Crystal, Case, Theory, Remark, Mean Cl-Si ICOHP (added Cl bonded to 1 Si) [eV], Mean Cl-Si bond order ICOBI (added Cl bonded to 1 Si)
"a rearranged form of amorphous Si3N4 with NH2 and NH, after adsorbing 6.9 HCl per nm²", 1.16 nm² cell, r²SCAN+rVV10, "a rebuilt layer, which a real surface needn't reach; from a provisional projection; one patch of a glass that a learned potential made", -7.41, 0.84
"Si(100)-(2×1), with one H on each dimer atom, after replacing 1.7 H per nm² by Cl", 1.18 nm² cell, r²SCAN+rVV10, from a provisional projection, -6.97, 0.88
rearranged OH-terminated amorphous SiO2 after adsorption of 4.1 HCl/nm², 1.45 nm² cell, r²SCAN+rVV10, "a rebuilt layer, which a real surface needn't reach; from a provisional projection; one patch of a glass that a learned potential made", -8.09, 0.91